Calculated properties

We ran DFT (PBEsol) on YFeIrSi2 [I-4m2] (remark: without LO-TO splitting) and found that its highest phonon wavenumber at q = 0 (without LO–TO splitting) is 443 cm-1.
We ran DFT (PBEsol) on a (010)-oriented surface of Y₆As₅Bi [C2/m, #12] (6.2-Å-thick slab) and found that its work function φ is 3.75 eV.